compound  symmetry  method  result
Bi1 Cu2 O4  I4₁/a, no. 88  r2SCAN meta-GGA  calculated band gap 0.28 eV
Ba2 Ga3 Ni4 Si1  P4̄m2, no. 115  r2SCAN meta-GGA  PDOS(E_F) of barium 5d orbitals per eV per atom of Ba 0.41; PDOS(E_F) of nickel 3d orbitals per eV per atom of Ni 0.69; PDOS(E_F) of gallium 4s orbitals per eV per atom of Ga 0.060; PDOS(E_F) of gallium 4p orbitals per eV per atom of Ga 0.47; PDOS(E_F) of silicon 3p orbitals per eV per atom of Si 0.50